{"formula": "Sr2CoRuFe2Si4", "sg": "C222", "xc": "MACE-MPA-0 (machine-learned potential)", "lowest optical phonon at the zone centre (negative if imaginary) [cm⁻¹]": 104.7}
{"formula": "SiO2", "sg": "R32", "case": "at 5 GPa", "xc": "PBEsol", "lowest optical phonon at the zone centre (negative if imaginary) [cm⁻¹]": -81.51}
{"formula": "Mn1 Ta2", "sg": "P21/m", "xc": "HSE06", "lowest optical phonon at the zone centre (negative if imaginary) [cm⁻¹]": 76.44}
{"formula": "Nb4 Ta3", "sg": "I4/mmm", "case": "-2.4% biaxial strain in the (001) plane, other dimensions held", "xc": "r²SCAN", "lowest optical phonon at the zone centre (negative if imaginary) [cm⁻¹]": 39.52}
{"formula": "SiAs", "sg": "I4mm", "case": "on the lattice of GeAs", "xc": "HSE06", "lowest optical phonon at the zone centre (negative if imaginary) [cm⁻¹]": 169.7}
{"formula": "Au1 Cu1 F6", "sg": "R-3", "case": "+4.5% shear strain between [0001] and [11-20]", "xc": "LDA", "remark": "doubtful: it relaxed to a cell whose proportions differ from the given one's by over 8%", "lowest optical phonon at the zone centre (negative if imaginary) [cm⁻¹]": 117.7}
{"formula": "Pb2HgSeS2", "sg": "C2/c", "xc": "PBEsol", "lowest optical phonon at the zone centre (negative if imaginary) [cm⁻¹]": -27.32}
{"formula": "Mg2Pb3S4Se", "sg": "R3m", "xc": "r²SCAN", "lowest optical phonon at the zone centre (negative if imaginary) [cm⁻¹]": -25.36}
{"formula": "vanadium phosphide", "sg": "I41md", "xc": "LDA", "lowest optical phonon at the zone centre (negative if imaginary) [cm⁻¹]": 236.2}
{"formula": "C3 Si2 Zr1", "sg": "Imm2", "case": "+3% uniaxial strain along [010]", "xc": "PET-OMAD-S (machine-learned potential)", "lowest optical phonon at the zone centre (negative if imaginary) [cm⁻¹]": 178.2}
{"formula": "In3Al3NP5", "sg": "P3m1", "case": "+1.5% uniaxial strain along [1-100]", "xc": "PBEsol", "lowest optical phonon at the zone centre (negative if imaginary) [cm⁻¹]": 36.75}
{"formula": "MgCd2Zn4O7", "sg": "Cm", "case": "+1% biaxial strain in the (001) plane", "xc": "HSE06", "lowest optical phonon at the zone centre (negative if imaginary) [cm⁻¹]": 55.19}